Calculated properties

[transition-state theory on optB88-vdW//r²SCAN+rVV10] methylated amorphous SiO2 (a model of SiOCH), with 2.8 Si-CH3 and 1.4 OH per nm², reaction C4H10O3P* + H2 → BuPO3H2 + H* at a full inhibitor layer of butylphosphonic acid (bound by BuPO3H2 + OH* → PC4H10O3* + H2O; 0.7 per nm²), 1.45 nm² cell, gas at 10 Pa (remark: r2SCAN+rVV10 missed its lab check on layers' densities and losses; one patch of a glass that a learned potential made; the slab may have a lower form): Arrhenius activation energy of the reaction from the adsorbed state (250 °C) = 1.77 eV, log10 of the rate constant of the reaction from the adsorbed state in s⁻¹ (250 °C) = -6.7, log10 of the reverse rate constant in s⁻¹ (250 °C) = 6.3, Arrhenius activation energy of desorption of the gaseous product (250 °C) = 0.66 eV, log10 of the rate constant of desorption of the gaseous product in s⁻¹ (250 °C) = 11.8, log10 of the reaction probability per collision (250 °C) = -19.5
[transition-state theory on optB88-vdW//r²SCAN+rVV10] amorphous Si3N4 with 4.3 NH2 and 4.3 NH per nm², reaction N-H* + Ru(EtCp)2 → N-Ru(EtCp)* + EtCpH (Ru(EtCp)2 = bis(ethylcyclopentadienyl)ruthenium) at a full inhibitor layer of methanesulfonic acid (bound by MeSO3H + NH2* → CH3SO3* + NH3; 3.4 per nm²), less one molecule per cell,, 1.16 nm² cell, gas at 10 Pa (remark: not checked against measurements; a spectator ligand has slipped on or left its metal; an unconfirmed saddle; its edge-sharing tetrahedra may be unusually reactive; one patch of a glass that a learned potential made; the slab has a lower form; with estimated vibrations): Arrhenius activation energy of the reaction from the adsorbed state (250 °C) = 3.10 eV, log10 of the rate constant of the reaction from the adsorbed state in s⁻¹ (250 °C) = -16.9, log10 of the reverse rate constant in s⁻¹ (250 °C) = 1.6, log10 of the reaction probability per collision (250 °C) = -25.4
[transition-state theory on rev-vdW-DF2//r²SCAN+rVV10] clean (0001) surface of ruthenium, reaction Hf(OtBu)4 → C16H35HfO4* + H* (by C-H scission; Hf(OtBu)4 = tetrakis(tert-butoxo)hafnium) at a full inhibitor layer of bis(dimethylamino)dimethylsilane (bound by SiMe2(NMe2)2 → SiC6H17N2* + ½ H2; 1.9 per nm²), supercell area 1.57 nm², p_gas = 10 Pa (remark: not checked against measurements; the inhibitors move aside, over an unknown barrier; with estimated vibrations): Arrhenius activation energy of the reaction from the adsorbed state (250 °C) = 1.93 eV, log10 of the rate constant of the reaction from the adsorbed state in s⁻¹ (250 °C) = -7.2, log10 of the reverse rate constant in s⁻¹ (250 °C) = 1.5, log10 of the reaction probability per collision (250 °C) = -21.8